Simulation summary

At the DFT-PBEsol level, a (010) slab of TiW in Cmmm, orthorhombic (11.3 Å thick film) shows a DOS near EF (about ±0.2 eV) of 1.378 states/eV per atom.

At the DFT-PBEsol level, P_Se in S3SeSn2 in Ima2, orthorhombic (sublattice concentration 1/4) (remark: doubtful) shows a total spin magnetic moment of the cell of 0.328 μB and a largest atomic spin magnetic moment of 0.079 μB.